V7Ge [Pm-3] | GGA-PBEsol (remark: without LO-TO splitting) | top optical phonon 318 cm⁻¹
Ga3AlP4 [R3m] | GFN1-xTB (tight binding) (remark: without LO-TO splitting) | top optical phonon 387 cm⁻¹